DFT results

According to DD-r²SCAN, Ta_{Hf} in monoclinic hafnium(IV) oxide (space group No. 14) (minimum-energy configuration at every charge state) (remark: the supercell may bias an open shell's anisotropy; not checked against measurements) has a lowest eigenvalue of the elastic dipole tensor in charge state 0 (positive for lattice expansion) of -4.8 eV, an intermediate eigenvalue of the elastic dipole tensor in charge state 0 (positive for lattice expansion) of -2.0 eV and an elastic dipole tensor, max. principal value (q = 0, > 0 for expansion) of 0.2 eV.
According to RPBE, Mo_{Nb}–V_{Nb} in columbium (Nb) (lowest-energy state along the hop path) (remark: a rival form or path lies close; the same calculation in PBEsol missed its lab check) has an algebraically smallest eigenvalue of Pij, the elastic dipole tensor (positive if the crystal expands) of -10.8 eV, an intermediate eigenvalue of the elastic dipole tensor (positive for lattice expansion) of -10.7 eV and a largest eigenvalue of the defect force-dipole tensor (positive when the defect expands the lattice) of -10.7 eV.
At the DD-r²SCAN level, N_{Si}–V_{Si} in elemental silicon (Si) (minimum-energy configuration at every charge state) shows a lowest principal value of the elastic dipole tensor for q = +1, EF = E_VBM (positive = expansive) of -26.6 eV, an intermediate principal double-force moment of the defect (elastic dipole, positive = expansive), charge +1, Fermi level at the top of the valence band of -26.6 eV and a P_max(q = +1, EF = E_VBM), largest eigenvalue of the elastic dipole tensor (positive = expansion) of 1.3 eV.
At the HSE06 level, Ga_{Si} in beta-trisilicon tetranitride (space group No. 176) (minimum-energy configuration at every charge state) (remark: the supercell may bias an open shell's anisotropy; not checked against measurements) shows a lowest eigenvalue of the elastic dipole tensor in charge state 0 (positive for lattice expansion) of 7.7 eV, an intermediate eigenvalue of the elastic dipole tensor in charge state 0 (positive for lattice expansion) of 10.5 eV and an elastic dipole tensor, max. principal value (q = 0, > 0 for expansion) of 14.5 eV.
At the r2SCAN level, V_{La}–H_{i} in rhombohedral lanthanum aluminium oxide (space group No. 167) (minimum-energy configuration at every charge state) (remark: rough, as the host's stress is far from linear; not checked against measurements) shows a lowest principal value of the elastic dipole tensor for q = -2, EF = E_VBM (positive = expansive) of -5.6 eV, an intermediate principal double-force moment of the defect (elastic dipole, positive = expansive), charge -2, Fermi level at the top of the valence band of 2.1 eV and a P_max(q = -2, EF = E_VBM), largest eigenvalue of the elastic dipole tensor (positive = expansion) of 5.6 eV.
At the HSE06 level, Zn_{Ga}–V_{Ga} in gallium mononitride (GaN) (lowest-energy state along the hop path) (remark: the pair may not be bound; a rival form or path lies close; not checked against measurements) shows a lowest principal value of the elastic dipole tensor for q = -4, EF = E_VBM (positive = expansive) of 8.4 eV, an intermediate principal double-force moment of the defect (elastic dipole, positive = expansive), charge -4, Fermi level at the top of the valence band of 8.4 eV and a P_max(q = -4, EF = E_VBM), largest eigenvalue of the elastic dipole tensor (positive = expansion) of 15.6 eV.
At the HSE06 level, aluminum-site bismuth in sapphire (Al2O3) (ground-state configuration in each charge state) (remark: not checked against measurements) shows a lowest principal value of the elastic dipole tensor for q = +2, EF = E_VBM (positive = expansive) of 17.1 eV, an intermediate principal double-force moment of the defect (elastic dipole, positive = expansive), charge +2, Fermi level at the top of the valence band of 17.1 eV and a P_max(q = +2, EF = E_VBM), largest eigenvalue of the elastic dipole tensor (positive = expansion) of 30.1 eV.
According to PBEsol, Au_{Mo}–V_{Mo} in molybdenum (Mo) (lowest-energy state along the hop path) (remark: this method missed its lab check) has an algebraically smallest eigenvalue of Pij, the elastic dipole tensor (positive if the crystal expands) of -11.9 eV, an intermediate eigenvalue of the elastic dipole tensor (positive for lattice expansion) of -7.7 eV and a largest eigenvalue of the defect force-dipole tensor (positive when the defect expands the lattice) of -7.7 eV.
According to DD-r²SCAN, Ag_{Ga} in beta-gallium sesquioxide (minimum-energy configuration at every charge state) (remark: the supercell may bias an open shell's anisotropy; not checked against measurements) has a lowest principal value of the elastic dipole tensor for q = -1, EF = E_VBM (positive = expansive) of 10.0 eV, an intermediate principal double-force moment of the defect (elastic dipole, positive = expansive), charge -1, Fermi level at the top of the valence band of 11.1 eV and a P_max(q = -1, EF = E_VBM), largest eigenvalue of the elastic dipole tensor (positive = expansion) of 17.1 eV.
According to r2SCAN, Ti_{Mg} in magnesium monoxide (MgO) (minimum-energy configuration at every charge state) (remark: the supercell may bias an open shell's anisotropy; not checked against measurements) has a lowest principal value of the elastic dipole tensor for q = +1, EF = E_VBM (positive = expansive) of 1.1 eV, an intermediate principal double-force moment of the defect (elastic dipole, positive = expansive), charge +1, Fermi level at the top of the valence band of 3.1 eV and a P_max(q = +1, EF = E_VBM), largest eigenvalue of the elastic dipole tensor (positive = expansion) of 3.1 eV.
According to RPBE, Ta_{Co}–V_{Co} in α-cobalt metal (lowest-energy state along the hop path) (remark: a rival form or path lies close; this method missed its lab check) has an algebraically smallest eigenvalue of Pij, the elastic dipole tensor (positive if the crystal expands) of 0.3 eV, an intermediate eigenvalue of the elastic dipole tensor (positive for lattice expansion) of 1.8 eV and a largest eigenvalue of the defect force-dipole tensor (positive when the defect expands the lattice) of 5.8 eV.
At the HSE06 level, Si on Hf's site next to a vacancy of O in HfZrO4 (space group Pc) (an ordered alloy, in its lowest form at each charge) (remark: not checked against measurements) shows a lowest eigenvalue of the elastic dipole tensor in charge state 0 (positive for lattice expansion) of 3.2 eV, an intermediate eigenvalue of the elastic dipole tensor in charge state 0 (positive for lattice expansion) of 6.5 eV and an elastic dipole tensor, max. principal value (q = 0, > 0 for expansion) of 10.2 eV.
According to PBEsol, Zr on Ti's site in C54 TiSi2 (space group Fddd) (remark: not checked against measurements) has an algebraically smallest eigenvalue of Pij, the elastic dipole tensor (positive if the crystal expands) of 6.2 eV, an intermediate eigenvalue of the elastic dipole tensor (positive for lattice expansion) of 7.8 eV and a largest eigenvalue of the defect force-dipole tensor (positive when the defect expands the lattice) of 8.3 eV.
At the RPBE level, Mg_{Ti} in hexagonal close-packed titanium (remark: the same calculation in PBEsol missed its lab check) shows an algebraically smallest eigenvalue of Pij, the elastic dipole tensor (positive if the crystal expands) of 1.6 eV, an intermediate eigenvalue of the elastic dipole tensor (positive for lattice expansion) of 1.6 eV and a largest eigenvalue of the defect force-dipole tensor (positive when the defect expands the lattice) of 2.7 eV.
According to DD-r²SCAN, N_{C}–O_{C} in cubic diamond (carbon) (minimum-energy configuration at every charge state) has a lowest eigenvalue of the elastic dipole tensor in charge state 0 (positive for lattice expansion) of -8.1 eV, an intermediate eigenvalue of the elastic dipole tensor in charge state 0 (positive for lattice expansion) of 14.1 eV and an elastic dipole tensor, max. principal value (q = 0, > 0 for expansion) of 26.4 eV.
At the r2SCAN level, Na on Zn's site next to a vacancy of Zn in wurtzite ZnO (space group P63mc) (in the lowest form on its migration path) (remark: the pair may not be bound; a rival form or path lies close; not checked against measurements) shows a lowest principal value of the elastic dipole tensor for q = -3, EF = E_VBM (positive = expansive) of 5.3 eV, an intermediate principal double-force moment of the defect (elastic dipole, positive = expansive), charge -3, Fermi level at the top of the valence band of 5.7 eV and a P_max(q = -3, EF = E_VBM), largest eigenvalue of the elastic dipole tensor (positive = expansion) of 5.8 eV.
According to r2SCAN, interstitial F in alpha-quartz SiO2 (space group P3221) (in its lowest form at each charge) (remark: the supercell may bias an open shell's anisotropy; not checked against measurements) has a lowest eigenvalue of the elastic dipole tensor in charge state 0 (positive for lattice expansion) of -0.9 eV, an intermediate eigenvalue of the elastic dipole tensor in charge state 0 (positive for lattice expansion) of 5.9 eV and an elastic dipole tensor, max. principal value (q = 0, > 0 for expansion) of 10.7 eV.
According to DD-r²SCAN, H_{i}–H_{i} in monoclinic zirconium(IV) oxide (minimum-energy configuration at every charge state) (remark: not checked against measurements) has a lowest eigenvalue of the elastic dipole tensor in charge state 0 (positive for lattice expansion) of 3.2 eV, an intermediate eigenvalue of the elastic dipole tensor in charge state 0 (positive for lattice expansion) of 4.3 eV and an elastic dipole tensor, max. principal value (q = 0, > 0 for expansion) of 6.9 eV.
At the HSE06 level, As_{Ge}–F_{O} in rutile germanium(IV) oxide (space group No. 136) (minimum-energy configuration at every charge state) (remark: the pair may not be bound; not checked against measurements) shows a lowest principal value of the elastic dipole tensor for q = +2, EF = E_VBM (positive = expansive) of 1.0 eV, an intermediate principal double-force moment of the defect (elastic dipole, positive = expansive), charge +2, Fermi level at the top of the valence band of 1.3 eV and a P_max(q = +2, EF = E_VBM), largest eigenvalue of the elastic dipole tensor (positive = expansion) of 8.3 eV.
At the HSE06 level, C_{N}–H_{i} in aluminium nitride (AlN) (minimum-energy configuration at every charge state) (remark: not checked against measurements) shows a lowest eigenvalue of the elastic dipole tensor in charge state 0 (positive for lattice expansion) of 2.6 eV, an intermediate eigenvalue of the elastic dipole tensor in charge state 0 (positive for lattice expansion) of 8.1 eV and an elastic dipole tensor, max. principal value (q = 0, > 0 for expansion) of 8.2 eV.
At the HSE06 level, N_{i} in zinc-blende boron nitride (minimum-energy configuration at every charge state) (remark: not checked against measurements) shows a lowest principal value of the elastic dipole tensor for q = -1, EF = E_VBM (positive = expansive) of 18.1 eV, an intermediate principal double-force moment of the defect (elastic dipole, positive = expansive), charge -1, Fermi level at the top of the valence band of 18.1 eV and a P_max(q = -1, EF = E_VBM), largest eigenvalue of the elastic dipole tensor (positive = expansion) of 49.9 eV.
At the r2SCAN level, Pd on Al's site in θ-CuAl2 (space group I4/mcm) (remark: not checked against measurements) shows an algebraically smallest eigenvalue of Pij, the elastic dipole tensor (positive if the crystal expands) of -5.9 eV, an intermediate eigenvalue of the elastic dipole tensor (positive for lattice expansion) of -1.1 eV and a largest eigenvalue of the defect force-dipole tensor (positive when the defect expands the lattice) of 1.5 eV.
According to RPBE, Mg on Pt's site next to a vacancy of Pt in Pt (space group Fm-3m) (in the lowest form on its migration path) (remark: a rival form or path lies close; the same calculation in PBEsol missed its lab check) has an algebraically smallest eigenvalue of Pij, the elastic dipole tensor (positive if the crystal expands) of -10.5 eV, an intermediate eigenvalue of the elastic dipole tensor (positive for lattice expansion) of -10.2 eV and a largest eigenvalue of the defect force-dipole tensor (positive when the defect expands the lattice) of -10.2 eV.
According to r2SCAN, B_{C}–O_{i} in 4H-carborundum (space group No. 186) (minimum-energy configuration at every charge state) (remark: not checked against measurements) has a lowest principal value of the elastic dipole tensor for q = -1, EF = E_VBM (positive = expansive) of 12.6 eV, an intermediate principal double-force moment of the defect (elastic dipole, positive = expansive), charge -1, Fermi level at the top of the valence band of 13.2 eV and a P_max(q = -1, EF = E_VBM), largest eigenvalue of the elastic dipole tensor (positive = expansion) of 36.0 eV.